Simulation summary

dissociation step H2(a) → 2 H(a) over Mo(321) with an adlayer of 5.4 SiCl per nm², 1.11 nm² cell | rev-vdW-DF2 (remark: this method missed its lab check on clean surfaces' barriers; an adsorbed state may be short-lived; the layer is metastable) | reverse reaction barrier with respect to separately adsorbed products: 0.98 eV
bond-breaking step HCOOH* → COOH* + hydrogen adatom on rhodium (111) with a preadsorbed CO density of 9.9 nm⁻², 1.01 nm² cell | RPBE//rev-vdW-DF2 | reverse reaction barrier with respect to separately adsorbed products: 0.73 eV | transition-state energy referenced to the vapor-phase reactant: 1.66 eV
the reaction N2H4* + O* → NH2NH* + OH* on Ru(0001) precovered with 5.9 O per nm², 1.02 nm² cell | optB88-vdW//rev-vdW-DF2 (remark: the same calculation in rev-vdW-DF2 missed its lab check on clean surfaces' barriers) | reverse reaction barrier with respect to separately adsorbed products: 0.48 eV | ΔEa,app (covered − clean), with gas-phase reference states: 0.37 eV